Calculations on aqueous [VO2Cl2(OH)]²⁻ (trigonal bipyramidal, singlet) with ωB97M-V/SMD//B3LYP-D4 with no outer waters yield a q_IAO(V) of 1.31 e, an average IAO charge per Cl ligand of -0.67 e, a net IAO charge on coordinated hydroxide of -0.59 e, a ⟨q_IAO(O_oxo)⟩ of -0.69 e and an IAO partial charge of the most positively charged hydrogen atom of 0.373 e.